First-principles data

DFT-PBEsol run on Ga2In2SSe3 in P3m1, no. 156, [11-20] axis strained uniaxially by -3% (remark: doubtful: it includes the strain energy of another functional's geometry) finished: strain energy Es = 3.216 meV atom⁻¹
MACE-MPA-0 (machine-learned potential) run on O3Re in P6322, no. 182, biaxially strained by +3% in the (0001) plane, cell otherwise fixed finished: strain energy Es = 19.99 meV atom⁻¹, average in-plane stress (tensile positive) = 8.738 GPa
MACE-MPA-0 (machine-learned potential) run on ordered Sn0.125Si0.375Ge0.5 in Amm2, no. 38, biaxially strained by +2.4% in the (010) plane, cell otherwise fixed finished: strain energy Es = 11.66 meV atom⁻¹, average in-plane stress (tensile positive) = 3.107 GPa
DFT (LDA) run on GaS2Tl in P-6m2, no. 187 finished: average volume per atom = 23.3 Å³ per atom
PET-OMat-S (machine-learned potential) run on AuCdLiSn in F-43m, no. 216 finished: frequency of the lowest Γ-point optical mode (negative values denote imaginary frequencies) = 73.83 cm^-1
DFT-PBE run on Si5C3Ge2 in I-4m2, +1.2% uniaxial strain along [001] (remark: doubtful) finished: strain energy Es = 1.050 meV atom⁻¹
DFT-r2SCAN run on N7Nb2Ta2V3 in C2/m, no. 12, (001) plane strained biaxially by +1.2% finished: a-axis lattice constant = 13.37 Å, lattice parameter b = 3.075 Å, length of lattice vector c = 7.469 Å, density = 9.367 g/cm^3, mean nearest-neighbour (NN) spacing = 2.069 Å, shortest bond length from N to its first coordination sphere = 1.988 Å
PET-OMat-S (machine-learned potential) run on InNdSr2 in Fm-3m, no. 225 finished: single-crystal elastic constant C11 = 13.43 GPa, single-crystal elastic constant C12 = 25.28 GPa, single-crystal elastic constant C44 = 18.83 GPa
DFT-r2SCAN run on Cr2Li4Na2O7 in C2, no. 5 finished: largest single-site spin moment (m_max) = 2.090 μ_B
r²SCAN+rVV10 run on HfSSe in P3m1 finished: average volume per atom = 23.7 Å³ per atom
SevenNet-0 (machine-learned potential) run on CNTaW in Cm, no. 8, [010] axis strained uniaxially by +3% finished: strain energy Es = 10.18 meV atom⁻¹, stress along the uniaxial loading direction (positive for tension) = 9.803 GPa
DFT-PBE run on Al4Sb3P in P-43m, -2% biaxial strain in the (001) plane finished: calculated direct gap Eg,dir = 0.793 eV